DFT results

When gaseous Ta(O)H (name: hydridooxotantalum) is calculated with ωB97M-V//ωB97X-D3(BJ), the contribution of tantalum 6s atomic orbitals to the molecular orbital holding the excess electron in the relaxed anion is 55 %, the contribution of tantalum 5d atomic orbitals to the molecular orbital holding the excess electron in the relaxed anion is 20 %, the contribution of hydrogen 1s atomic orbitals to the molecular orbital holding the excess electron in the relaxed anion is 6 %, the weight of the relaxed anion's excess-electron orbital outside the span of the occupied free-atom shells is 17 % and the root-mean-square (RMS) radius of the orbital occupied by the extra electron in the geometry-optimized anion is 2.2 Å.